crystal; symmetry; system; method; remark; result
wurtzite AlN (0001) slab model (space group P63mc, 6 cation layers, no substrate); -; 2×2 slab, positive and negative faces covered with OH⁻ and H⁺, respectively, at 4 per 33 Å² each; r2SCAN+rVV10; not checked against measurements; "mean bond length of NH bound to 3 cations (at the polarization's positive face) 1.96 Å; mean Bader charge of NH bound to 3 cations (at the polarization's positive face) -1.48 e; mean bond length of O bound to 4 cations (at the polarization's positive face) 2.04 Å; mean Bader charge of O bound to 4 cations (at the polarization's positive face) -1.68 e"
Si on Mo's site in a stack of amorphous Al2O3 between Mo(110) electrodes; -; interface 1, electrode-side interfacial plane, coordination 3 Al + 10 Mo, 8.9×10^13 cm^-2; LAK; "one site in one model; includes a wider rearrangement of the stack; not checked against measurements"; formation energy at the electrode's Fermi level (against Si and bcc Mo) -0.50 eV
B-tantalum pentoxide; -; point defect F_{i}; G₀W₀@r2SCAN + r2SCAN relaxation energies; "a lower state may be missing; the guest may have taken a host atom's site; the host's gap is unsure; the carriers probably lie mostly on the host's atoms; not converged with the cell's size; not checked against measurements"; "transition level above valence band (+3/+2) 1.46 eV; transition level above valence band (+2/+1) 1.20 eV"
gaseous WF3(OH); -; name: trifluoro(hydroxo)tungsten; binary-encounter-Bethe (BEB) theory on Hartree-Fock orbitals with an ωB97M-V threshold; "not checked against measurements; Hartree-Fock's electronic state may differ from DFT's"; "peak total electron-impact ionization cross section 8.45 Å²; electron energy at the peak of the ionization cross section 108 eV"
reaction MoCp(CO)2(NO)* → MoCp(CO)(NO)* + CO* on Mo(321); -; -; rev-vdW-DF2; "the barrier may be too low, as DFT didn't follow the whole path; it probably has a faster way to split"; "Mo-C distance in the transition state (breaking bond) 2.65 Å; magnitude of the transition state's imaginary frequency (rigid slab) 61 cm-1; net Bader charge on the adsorbate in the transition state -3.22 e; zero-point correction to the forward barrier -0.03 eV"
silicon (Si); -; H_{i}–O_{i}, charge +1, Cs symmetry, atom: the defect's O, with 2 Si as neighbours; DFT-r2SCAN; -; "on-site force constant (stiffest axis, with all other atoms held) 52.3 eV/Å²; on-site force constant (middle axis, with all other atoms held) 7.98 eV/Å²; on-site force constant (softest axis, with all other atoms held) 2.16 eV/Å²"
CCC adsorbed on Ru(10-15) with an O precoverage of 14.8 nm⁻²; -; slab cell with a surface area of 1.35 nm²; RPBE//rev-vdW-DF2; "the same calculation in rev-vdW-DF2 missed its lab check on clean surfaces; the layer rearranges into a higher form than its reference, and a lower one may exist; the search may have missed a lower arrangement of the layer"; "formation energy (against CH4(g) and H2(g)) 8.40 eV; change in adsorption energy from the clean surface (positive if weaker) 3.50 eV"
clean AlAs(110); -; "band of the bend of AsH bonded to three Al (the lower in wavenumber of 2 such; one mode per cell) at the reacting site after the step AsH2C(CH3)3(g) → AsHC(CH3)3* + H* (at two bonded surface atoms (bare Al and bare As)), 1.4 nm² per periodic cell"; rev-vdW-DF2; the product may have lower forms; harmonic wavenumber 513 cm-1
ZrSiO4; I41/amd; vacancy of Si, charge -3, spin 1/2, about Cs symmetry, nucleus: Zr with 8 O at 1.98 to 2.41 Å, 2.15 Å from the atom with the most spin; r2SCAN on HSE06 geometries; this charge is never the stable one; "quadrupole coupling eQVzz/h of ⁹¹Zr 16.1 MHz; net spin on the atom (in its Voronoi cell) -0.007 electrons"
model ruthenium native oxide, disordered RuO2 on Ru(0001), OH density 3.8 per nm²; -; "tricarbonyl(trimethylenemethane)ruthenium adsorbed on a full inhibitor layer of aniline (bound by aniline + OH* → C6H6N* + H2O; 3.8 per nm²), less one molecule per cell,, in-plane cell area 1.57 nm²"; optB88-vdW//r2SCAN+rVV10; "not checked against measurements; its electronic state is in doubt; one patch of a glass that a learned potential made"; molecular adsorption energy (negative if bound) -1.13 eV
bare TiN(100) against amorphous SiO2 terminated by 4.1 OH per nm²; -; "initial uptake of tricarbonyl(trimethylenemethane)ruthenium after the inhibitor pyrrole (100 Pa; a full layer wherever it stays), partial pressure of the precursor: 10 Pa"; transition-state theory on optB88-vdW//r2SCAN+rVV10 (no better than guessing on published processes); "r2SCAN+rVV10 missed its lab check on sticking probabilities; first steps on ideal surfaces, not a film's selectivity; one patch of a glass that a learned potential made; the limits are for a further step that takes 1 s or no time; the reference surface relaxed to a lower form; the slab has a lower form; this approach missed its lab check on selectivity; uptake on SiO2 is rough; uptake on TiN(100) is rough"; "lower limit of log10 of the uptake rate on TiN(100) over that on SiO2 (150 °C) -17.9; lower limit of log10 of the uptake rate on TiN(100) over that on SiO2 (250 °C) -15.6; lower limit of log10 of the uptake rate on TiN(100) over that on SiO2 (350 °C) -13.2; upper limit of log10 of the uptake rate on TiN(100) over that on SiO2 (150 °C) -11.8; upper limit of log10 of the uptake rate on TiN(100) over that on SiO2 (250 °C) -7.6; upper limit of log10 of the uptake rate on TiN(100) over that on SiO2 (350 °C) -4.4"
dissociation of gaseous MoF5(OH)⁺ into MoF4(OH) and F⁺; -; -; ωB97M-V//ωB97X-D3(BJ); not checked against measurements; dissociation energy at 0 K 9.01 eV
an adatom of In on free-standing monolayer 1T-PtSe2; -; -; r2SCAN+rVV10; such values missed their lab check; "transition level above valence band (+1/0) 1.07 eV; transition level below conduction band (+1/0) 0.50 eV; transition level relative to the vacuum level (+1/0) -4.88 eV; transition level above valence band (0/-1) 1.83 eV; transition level below conduction band (0/-1) -0.26 eV; transition level relative to the vacuum level (0/-1) -4.12 eV"
beta-gallium oxide; -; point defect Be_{Ga}, ground-state structure at each charge state q; DFT-r2SCAN; not checked against measurements; "lowest principal value of the elastic dipole (positive if it expands the crystal) (charge -1, Fermi level at the valence band top) -9.0 eV; middle principal value of the elastic dipole (positive if it expands the crystal) (charge -1, Fermi level at the valence band top) -8.8 eV; highest principal value of the elastic dipole (positive if it expands the crystal) (charge -1, Fermi level at the valence band top) -6.4 eV"
P42/nmc tetragonal HfO2 containing 6.25% cerium on the metal sites; -; epitaxial constraint: polar phase (111), biaxial strain 0%, orientation of lowest energy for this phase, 1 SQS, Hf30Ce2O64; r2SCAN+rVV10; -; "density 10.333 g/cm³; effective polar phonon frequency 148 cm-1"
SiF2I/NiSi2(111) (Si-terminated); -; -; optB88-vdW//rev-vdW-DF2; the same calculation in rev-vdW-DF2 missed its lab check; formation energy (against HF(g), SiH4(g), HI(g) and H2(g)) -4.14 eV